DFT results

## the aqueous conversion of [HfF4(H2O)4] (dodecahedral, singlet) to [HfF4(H2O)2] (octahedral, singlet), balanced by liquid water
ωB97M-V/SMD//B3LYP-D4 with no outer waters results
remark: not checked against measurements
change in standard Gibbs free energy at 25 °C: -26.5 kJ mol⁻¹

## O vacancy with 2 H atoms added near the interface between HfO₂ and GaN(0001), 0.8 Å into the amorphous HfO2 from interface 1, the Ga face, (0001), of GaN against HfO2
r²SCAN results
remark: one site in one model; a metastable level in HSE06; the passivant doesn't stay bonded at the defect; includes a wider rearrangement of the stack; the same calculation in HSE06 missed its lab check
defect transition level (+4/+3) above EV of GaN: 0.91 eV
defect transition level (+1/0) above EV of GaN: 0.01 eV

## H₂O* + F* → HF* + OH* on Rh(111) (11.9 F/nm² precoverage), 1.01 nm² cell
RPBE//rev-vdW-DF2 results
remark: the barrier may be too low, as DFT didn't follow the whole path; it binds differently on the clean surface
transition-state energy relative to that on the clean surface, both referenced to the gas phase: 1.64 eV

## Zr(NEtMe)4 adsorbed on bare β-Si3N4(0001), coverage 0.67 per nm², intact
RPBE-D3//r2SCAN+rVV10 results
remark: not checked against measurements; partly dissociated, with a bond stretched by over 18%; the surface is metastable, as it has a lower form
binding energy to the surface (negative if bound): -7.12 eV